* C12H10O2S2 (space group P21/c): r2SCAN+rVV10 shifted to the HSE06 gap n_∞ 1.91, electronic part of the relative permittivity (ε_el) 3.66, real part of the complex refractive index at 589 nm 2.02, static electronic birefringence 0.255, refractive-index anisotropy at 589 nm 0.294, direct absorption onset at α = 1 μm⁻¹ 2.87 eV
* La3Rh8Bi (space group R3m): DFT (r2SCAN) density of states at the Fermi level 0.55 per eV per atom
* Ta4GaAl (space group P4/mcc): DFT (r2SCAN) CIE L* 78, CIE a* -1, b* 1, metric chroma C*_ab 1
* BaAuSn2As (space group Cmcm): r2SCAN+rVV10 principal EFG component V_zz at the As site 29.9 ×10²¹ V/m², arsenic electric field gradient (EFG) asymmetry parameter 0.05, magnitude of C_Q(As) 225 MHz, highest nuclear quadrupole resonance frequency of arsenic 112 MHz
* Ti5Cr (space group Cmmm): DFT (r2SCAN) number of electrons in occupied 3d states per Ti atom 2.9, centre of gravity of the occupied Ti 3d states with respect to the Fermi energy -1.11 eV, number of electrons in occupied 3d states per Cr atom 5.0, centre of gravity of the occupied Cr 3d states with respect to the Fermi energy -2.21 eV
* YAlSe3 (space group Pm): hybrid DFT (HSE06) theoretical direct gap E_g^dir 2.48 eV, theoretical energy gap including spin-orbit interaction 2.40 eV
* RhCu11 (space group C2/m): DFT (r2SCAN) formation energy per atom 0.00 eV per atom
* Y2FeZn (space group P4/mmm): DFT (r2SCAN) number of electrons in occupied 4d states per Y atom 2.4, centre of gravity of the occupied Y 4d states with respect to the Fermi energy -1.57 eV, number of electrons in occupied 3d states per Fe atom 6.7, centre of gravity of the occupied Fe 3d states with respect to the Fermi energy -2.20 eV, number of electrons in occupied 3d states per Zn atom 9.9, centre of gravity of the occupied Zn 3d states with respect to the Fermi energy -7.15 eV